| crystal | symmetry | method | volume-normalised absorption cross-section of a small spherical particle in water over 400–700 nm [μm²/μm³] | volume-normalised absorption cross-section of a small spherical particle in water over 700–1350 nm [μm²/μm³] |
|---|---|---|---|---|
| LaIrGe2 | Immm | r²SCAN | 12 | 6.7 |
| Sr3Ni4Cu4 | I-43m | r²SCAN | 22 | 4.6 |
| Sr3Pt2Ga4 | C2/m | r²SCAN | 22 | 6.3 |
| V2Ni9Ag | P4/mmm | r²SCAN | 9.3 | 2.3 |
| Sc3Ag2Ga4 | C2/m | r²SCAN | 15 | 4.8 |
| YPdCuSi2 | I-4m2 | r²SCAN | 20 | 7.4 |
| Sr4CrNb3O12 | Im-3m | r2SCAN+U | 1.7 | 21 |
| MoRh2Cu | Pmmn | r²SCAN | 7.0 | 3.0 |
| Fe5Ni3 | Fmmm | r²SCAN | 14 | 5.1 |
| LaY3B24 | Pmmm | r²SCAN | 10 | 26 |
| CaSc3Ga4 | P4/mmm | r²SCAN | 13 | 4.2 |
| La5PdTe4 | I4/mmm | r2SCAN+rVV10 | 14 | 18 |
| Y3RhZn2 | Cmmm | r²SCAN | 21 | 7.3 |
| Sr3Ta2O2N4 | I4/mmm | r²SCAN | 4.8 | 1.6 |
| Ca4YTe5 | I4/mmm | r2SCAN+rVV10 | 1.6 | 7.6 |
| CaTiPd2 | P4/mmm | r²SCAN | 24 | 4.9 |
| Sc5Ni4Cu | P4/mmm | r²SCAN | 22 | 9.0 |
| Au5Zn7 | C2/m | r²SCAN | 15 | 2.3 |
| TiMoGe4 | C2/m | r²SCAN | 8.8 | 4.2 |
| Sc6MgCu5 | Cmmm | r²SCAN | 24 | 9.3 |
| Mg3In2Sn3 | C2 | r²SCAN | 6.6 | 1.8 |
| YMgPt2Ga2 | P-3m1 | r²SCAN | 26 | 5.5 |
| La4AuPTe2 | P2/m | r2SCAN+rVV10 | 12 | 15 |
| CaRhSn | P-62m | r²SCAN | 22 | 4.8 |